First-principles data

r²SCAN run on Ca2Hg5In in Pmmn finished: E_f = -0.4 eV atom⁻¹
r²SCAN run on Cs6K6Ge8Ta6Si4O45 in P1 finished: E_f = -2.5 eV atom⁻¹
r2SCAN+rVV10 run on Na3Ba4AgTe3SeF4 in Cm finished: E_f = -2.5 eV atom⁻¹
r²SCAN run on RbAgZrTe2S in P21/m finished: E_f = -1.2 eV atom⁻¹
r²SCAN run on Sr5CuV3O13 in P63/m finished: E_f = -3.0 eV atom⁻¹
r²SCAN run on sulvanite Cu3NbS4 in P-43m finished: E_f = -0.7 eV atom⁻¹
r²SCAN run on YCoGe in P4/nmm, no spin finished: E_f = -0.6 eV atom⁻¹
GGA-PBEsol run on spinel Li2ZnTi3O8 finished: E_f = -2.7 eV atom⁻¹